Calculated properties

Calculations on TiCuCaH6 (space group F-43m) with PET-OMat-S (machine-learned potential) yield a Hill shear modulus of 24.33 GPa, a Young's modulus (Voigt–Reuss–Hill average) of 64.11 GPa, a C11 of 88.42 GPa, a C12 of 43.68 GPa, a C44 of 25.72 GPa and a polycrystalline Poisson's ratio ν (Hill average) of 0.318.
With SevenNet-0 (machine-learned potential), we obtain for Al4Ni3Ru2Ti (space group P4mm) a Hill shear modulus of 55.15 GPa, a Young's modulus (Voigt–Reuss–Hill average) of 150.4 GPa, a C11 of 240.1 GPa, a C12 of 161.3 GPa, a C13 of 150.2 GPa and a C33 of 247.9 GPa.
With MACE-MPA-0 (machine-learned potential), we obtain for Zn3Hg2S3Te2 (space group R3m) a Hill shear modulus of 17.46 GPa, a Young's modulus (Voigt–Reuss–Hill average) of 46.51 GPa, a C11 of 67.65 GPa, a C12 of 35.63 GPa, a C13 of 28.65 GPa and a C33 of 95.78 GPa.
Calculations on LiRbCsSb (space group P21/m) with DFT (r2SCAN) yield a Hill shear modulus of 6.26 GPa, a Young's modulus (Voigt–Reuss–Hill average) of 16.22 GPa, a polycrystalline Poisson's ratio ν (Hill average) of 0.296, a longitudinal sound speed in the polycrystalline material of 2.491 km s⁻¹ and a shear sound speed (polycrystalline) of 1.341 km s⁻¹.
Calculations on AgLuSrSSe2 (space group Cmcm) with SevenNet-0 (machine-learned potential) yield a Hill shear modulus of 20.41 GPa, a Young's modulus (Voigt–Reuss–Hill average) of 54.09 GPa, a polycrystalline Poisson's ratio ν (Hill average) of 0.325, a longitudinal sound speed in the polycrystalline material of 3.516 km s⁻¹, a shear sound speed (polycrystalline) of 1.789 km s⁻¹ and a ΘD (elastic) of 206.0 K.
With MACE-MPA-0 (machine-learned potential), we obtain for Ti4Si3O (space group Cmmm) a Hill shear modulus of 29.09 GPa, a Young's modulus (Voigt–Reuss–Hill average) of 80.93 GPa, a polycrystalline Poisson's ratio ν (Hill average) of 0.391, a longitudinal sound speed in the polycrystalline material of 6.178 km s⁻¹, a shear sound speed (polycrystalline) of 2.612 km s⁻¹ and a ΘD (elastic) of 363.1 K.
With PET-MAD-S 1.6 (machine-learned potential), we obtain for W4N3 (space group Cmmm) a Hill shear modulus of 109.8 GPa, a Young's modulus (Voigt–Reuss–Hill average) of 296.1 GPa, a polycrystalline Poisson's ratio ν (Hill average) of 0.349, a longitudinal sound speed in the polycrystalline material of 5.312 km s⁻¹, a shear sound speed (polycrystalline) of 2.558 km s⁻¹ and a ΘD (elastic) of 385.1 K.
With MACE-MPA-0 (machine-learned potential), we obtain for SnAuAgO2 (space group C2/c) a Hill shear modulus of 10.91 GPa, a Young's modulus (Voigt–Reuss–Hill average) of 29.65 GPa, a polycrystalline Poisson's ratio ν (Hill average) of 0.358, a longitudinal sound speed in the polycrystalline material of 2.391 km s⁻¹, a shear sound speed (polycrystalline) of 1.124 km s⁻¹ and a ΘD (elastic) of 145.0 K.